DFT results

Co8NiZr3 (Cm, No. 8) by DFT-r2SCAN → lattice parameter a 8.382 Å, length of lattice vector b 4.839 Å, c-axis length 8.335 Å
Heusler GaNbNi2(110), 4.2 Å thick layer by DFT-r2SCAN → average nearest-neighbor distance 2.427 Å, geometric slab thickness excluding atomic radii 2.137 Å, smallest interatomic separation 2.414 Å